Calculated properties

| formula | space group | case | functional | remark | specific surface energy [J m-2] |
|---|---|---|---|---|---|
| Mg4Bi2N (100) | I4/mmm, #139 | 4.3 Å film | r2SCAN meta-GGA | - | 0.61 |
| Ti3B4 (010) | Immm, #71 | 8.1 Å film | MS-B86bl | doubtful: it includes the strain energy of another functional's geometry | 3.67 |
| Mg5CdS6 (010) | C2/m, #12 | 11.1 Å film | r2SCAN meta-GGA | - | 0.99 |
| TiSi2C3 (11-20) | P3m1, #156 | 7.8 Å film | DFT-LDA | doubtful: it includes the strain energy of another functional's geometry | 2.59 |
| Nb2Ru (10-10) | P-3m1, #164 | 15.6 Å film | HSE06 hybrid DFT | doubtful: it includes the strain energy of another functional's geometry | 2.87 |
| Ag5Se4 | I4/m | (101) surface, 11.8 Å film | vdW-DF-C09 | doubtful: it includes the strain energy of another functional's geometry | 0.06 |
| germanium carbide (11-20) | P-6m2, #187 | 6.4 Å film | r2SCAN meta-GGA | - | 1.94 |
| PtAu | P4/nmm | (101) surface, 10.6 Å film | HSE06 hybrid DFT | doubtful: it includes the strain energy of another functional's geometry | 1.27 |